Calculated properties

methylated amorphous SiO2 (a model of SiOCH), with 2.8 Si-CH3 and 1.4 OH per nm², reaction GeH4 → GeH3* + H* (with the H going to the surface's O, opening one of the surface's Si-O bonds), 1.45 nm² cell by r2SCAN+rVV10 (remark: this method missed its lab check on barriers; a lower path may exist; one patch of a glass that a learned potential made; the slab may have a lower form) => activation barrier (from the adsorbed state) 2.86 eV, transition-state energy (relative to the separated reactants) 2.57 eV